When Cr-doped wurtzite GaN with Cr on 8.33% of cation sites (fully relaxed, single Ga44Cr4N48 SQS) is calculated with GGA-PBEsol (remark: not checked against measurements), the lattice constant a is 3.185 Å and the lattice constant c is 5.187 Å.